DFT results

r²SCAN run on CaLaPTe (112̄0) (R3m, #160), 19.5 Å slab finished: surface energy per unit area = 0.9 J m⁻²
HISS run on Hf4RhPd (Cmmm) finished: mean density of states in a window of roughly ±0.2 eV centred on EF = 0.467 states/eV per atom
HSE run on K₂LiInAs₂ (110) (Cmce, #64), 4.9 Å slab finished: E_vac − E_CBM = 2.3 eV
SOGGA run on Ta₂NbSiC₄ (112̄0) (P3m1, #156), 6.6 Å slab finished: mean density of states in a window of roughly ±0.2 eV centred on EF = 0.407 states/eV per atom
r²SCAN run on ZrTi₃C₃N (R3m, #160), neutral Zr vacancy (VZr), calculated in a cell of 32 atoms finished: mean density of states in a window of roughly ±0.4 eV centred on EF = 0.192 states/eV per atom
GGA-PBEsol run on Mn2Fe5Co (I4mm), (100) surface, 9.8 Å film finished: surface energy per unit area = 3.0 J m⁻²
HSE run on CaBiO₂I (110) (Cmcm, #63), 15.7 Å slab finished: calculated direct band gap = 4.003 eV
LDA run on Co2AlSi2 (P-3m1), Pt substituting for Al, 1 in 6 (remark: doubtful: it includes the strain energy of another functional's geometry) finished: energy of substitution = 1.8 eV
r²SCAN run on orthorhombic ZnSiN2 (Pna21), Te substituting for Zn, 1 in 8 finished: calculated largest gap near EF = 1.516 eV, calculated E_LUMO − E_HOMO = 1.516 eV
HSE run on TeSO₄ (100) (Ima2, #46), 9.9 Å slab finished: ionization energy = 7.1 eV
HSEsol run on Pt₂Ge (P31m, #157), Zn dopant on a Ge site (ZnGe) (site 1 of 2), site fraction 1/18 finished: mean density of states in a window of roughly ±0.4 eV centred on EF = 0.205 states/eV per atom
GGA-PBEsol run on Sr3Ti2RuO9 (Cmmm), V substituting for Ti, 1 in 4 (remark: doubtful) finished: energy of substitution = 1.8 eV